interstitial O in amorphous In-Ga-Zn oxide (In:Ga:Zn = 4:2:3), at a site where it rests at charge 0 as a peroxide ion, with O bonded to Ga at 1.92 Å, Zn at 2.08 Å, and O bonded to Zn at 1.94 Å, Zn at 1.99 Å by HSE06 (relaxed in HSE06) (remark: a learned potential made the glass; not checked against measurements, and a related check on crystals missed; one site in one model) => effective electron correlation energy (U) -0.82 eV
near-interfacial C_i defect in the SiO$_2$-on-4H-SiC(1$\bar{1}$00) structure, 3.9 Å into the 4H-SiC from interface 1, bonded to 1 C + 2 Si at charge +2, bonded to 1 C + 3 Si at charge -2 by DFT-HSE06 (remark: one site in one model; this method missed its lab check) => U_eff = E(q+1) + E(q−1) − 2E(q) at q = +1 0.57 eV, U_eff = E(q+1) + E(q−1) − 2E(q) at q = 0 1.12 eV, U_eff = E(q+1) + E(q−1) − 2E(q) at q = -1 0.38 eV
substitutional N on the O site in amorphous In-Zn-O (In:Zn = 5:1), fourfold O site in the pristine host, with Zn at 2.07 Å and In at 2.16, 2.19 and 2.33 Å by HISS (remark: a learned potential made the glass; not checked against measurements, and a related check on crystals missed; a single hole may be bound too weakly; one site in one model; includes a lasting rearrangement of the glass) => effective electron correlation energy (U) -0.62 eV
an O vacancy near the interface of amorphous SiO2 on amorphous InGaZnO4 (model 2), 3.0 Å into the amorphous SiO2 from interface 2, at a site bonded to 2 Si by HISS (remark: one site in one model; a nearby site is lower; a lower state of another sort isn't counted; the same calculation in HSE06 missed its lab check) => U_eff = E(q+1) + E(q−1) − 2E(q) at q = +1 -1.76 eV
peroxide O-O dimer (self-trapped holes, defect charge +2) in amorphous Ga-Zn-O (1:2 Ga:Zn), at most a few Å from an O site at E$_{VBM}$, starting coordination 4 × Zn (r = 1.89, 1.94, 1.96, 1.97 Å) by HSE06 (relaxed in HSE06) (remark: a learned potential made the glass; not checked against measurements, and a related check on crystals missed; one site in one model) => effective electron correlation energy (U) -0.32 eV
N vacancy near the interface of pseudomorphic Al$_{0.25}$Ga$_{0.75}$N on GaN(0001), 4.2 Å deep in GaN from interface 1, the Ga-polar (0001) face of GaN in contact with Al$_{0.25}$Ga$_{0.75}$N, 4-fold Ga coordinated by HISS (remark: one site in one model; the same calculation in HSE06 missed its lab check) => U_eff = E(q+1) + E(q−1) − 2E(q) at q = +2 -0.07 eV, U_eff = E(q+1) + E(q−1) − 2E(q) at q = +1 2.75 eV, U_eff = E(q+1) + E(q−1) − 2E(q) at q = 0 0.05 eV
N on O's site in amorphous In-Ga-Zn oxide (In:Ga:Zn = 3:1:1), mean over sites by DD-PBE0 (remark: a learned potential made the glass; not checked against measurements, and a related check on crystals missed; a single hole may be bound too weakly) => effective electron correlation energy (U) -0.04 eV
interstitial H near the interface of amorphous HfO2 on amorphous InGa3Zn2O8, 3.4 Å into the amorphous HfO2 from interface 2, bonded to 1 O at charge +1, bonded to 2 Hf at charge -1 by TASK (remark: one site in one model; the same calculation in HSE06 missed its lab check) => U_eff = E(q+1) + E(q−1) − 2E(q) at q = 0 -3.67 eV
peroxide O-O dimer (self-trapped holes, defect charge +2) in amorphous In-Ga-O (1:1 In:Ga), on atoms within a few Å of an O site at the top of the valence band, originally bonded to In at 2.00 Å, In at 2.04 Å by HSE06 (relaxed in HSE06) (remark: a learned potential made the glass; not checked against measurements, and a related check on crystals missed; one site in one model; includes a lasting rearrangement of the glass) => effective electron correlation energy (U) -0.52 eV
O interstitial in amorphous In$_2$O$_3$, at the position where it settles into a peroxide moiety at charge 0, one O threefold coordinated by In at 2.21, 2.45 and 2.57 Å, the other twofold at 2.18 and 2.23 Å by DFT-r2SCAN (remark: a learned potential made the glass; not checked against measurements, and a related check on crystals missed; a single hole may be bound too weakly; one site in one model; a lower form of another sort isn't counted) => effective electron correlation energy (U) -0.79 eV
interstitial H in the GeO$_2$/Ge(001) interface region, 6.3 Å into Ge from interface 1, 2 Ge bonds at q = +1, 1 Ge bonds at q = -1 by TASK (remark: one site in one model; its depth differs with its charge; the same calculation in HSE06 missed its lab check) => U_eff = E(q+1) + E(q−1) − 2E(q) at q = 0 -0.48 eV
N on O's site in amorphous Ga-Zn oxide (Ga:Zn = 1:1), at an O site originally bonded to Ga at 1.80 Å, Ga at 1.83 Å, Zn at 1.95 Å by HSE06 (relaxed in HSE06) (remark: a learned potential made the glass; not checked against measurements, and a related check on crystals missed; one site in one model) => effective electron correlation energy (U) 0.58 eV
amorphous InGaZnO$_4$ (quenching rate = 270 K/ps) with one O atom replaced by N, O site, d(O–Ga) = 1.90, 2.04 Å and d(O–In) = 2.12, 2.30 Å in the pristine structure by DFT-HSE06 (remark: a learned potential made the glass; not checked against measurements, and a related check on crystals missed; a single hole may be bound too weakly; one site in one model) => effective electron correlation energy (U) -0.68 eV
Si_3≡Si• defect near the interface of the La-doped HfO$_2$/SiO$_2$/Si(001) stack, 0.7 Å into the silicon from its upper (001) interface with SiO$_2$ (interface 1) by TASK (remark: one site in one model; the same calculation in HSE06 failed its lab check) => U_eff = E(q+1) + E(q−1) − 2E(q) at q = 0 1.01 eV
H interstitial near where Al$_2$O$_3$ meets the (0001) face of Al$_{0.25}$Ga$_{0.75}$N, z = 2.4 Å into the a-Al$_2$O$_3$ from interface 1, Al$_{0.25}$Ga$_{0.75}$N Ga face (0001) against amorphous Al$_2$O$_3$, coordination 1 O (q = +1) and 3 Al (q = -1) by DFT-r2SCAN (remark: one site in one model; its depth differs with its charge; the same calculation in HSE06 missed its lab check) => U_eff = E(q+1) + E(q−1) − 2E(q) at q = 0 -3.04 eV
interstitial oxygen in amorphous indium gallium zinc oxide (In:Ga:Zn = 3:2:1), at a site where it rests at charge 0 as a peroxide ion, with O bonded to In at 2.15 Å, Zn at 2.17 Å, In at 2.55 Å, and O bonded to Ga at 1.88 Å, Zn at 2.19 Å by DFT-r2SCAN (remark: a learned potential made the glass; not checked against measurements, and a related check on crystals missed; a single hole may be bound too weakly; one site in one model) => effective electron correlation energy (U) -0.34 eV